Calculated properties

| Crystal | Space group | System | Functional | Remark | Result |
|---|---|---|---|---|---|
| Ni2ZrTi | C2/m, #12 | (2,2) superlattice | PBEsol | - | N(E) within ~0.4 eV of EF 0.856 states/eV per atom |
| Cu3Au-type Ni3Mn | - | - | RPA@PBEsol | doubtful: it includes the strain energy of another functional's geometry | E_f -0.10 eV per atom |
| HfSnTe4 | P3m1, #156 | (1,1) superlattice | MACE-MPA-0 (machine-learned potential) | doubtful: it relaxed to a cell whose proportions differ from the given one's by over 8% | V/N 34.8 Å³ per atom |
| RhBiS | P2_13, #198 | - | PBEsol+DMFT | - | largest persistent d-electron local moment in the paramagnet 0.000 Bohr magnetons; maximum instantaneous local moment of a d shell 1.168 Bohr magnetons |
| Cs6TeSe5 | P31m | - | PET-OMat-S+D3(BJ) (machine-learned potential) | - | compression modulus 13 GPa |
| CoCuF4 | Cmmm, #65 | (1,1) superlattice | vdW-DF-cx | doubtful: it includes the strain energy of another functional's geometry | E_f -1.66 eV per atom |
| Nb4Ru2Co3Pt3 | R-3m, #166 | (2,2) superlattice | PET-OMat-S (machine-learned potential) | - | E_f -0.13 eV per atom |
| FeCoNi2 | P4/mmm, #123 | - | PBEsol | - | magnetic moment 1.38 μB per atom |
| Mn4Co2SnSi | P-4m2 | 2 + 2 superlattice | PBEsol | doubtful | density 8.464 g/cm3; average distance from each atom to its closest neighbor 2.464 Å; a 3.896 Å; c-axis lattice parameter 12.52 Å; mean nearest-neighbour (NN) distance of tin for a coordination number of 8 2.616 Å; mean nearest-neighbour (NN) distance of silicon for a coordination number of 8 2.390 Å |
| BaAu2AlGa | Pmm2 | 1 + 1 superlattice | MACE-MPA-0 (machine-learned potential) | - | V/N 23.5 Å³ per atom |
| Sc2InAlN4 | Pm, #6 | - | GAM | doubtful | mh* (harmonic average over directions) 1.365 m₀ |
| RuAl2 | Pnma, #62 | - | PBEsol | - | N(E) within ~0.4 eV of EF 0.384 states/eV per atom |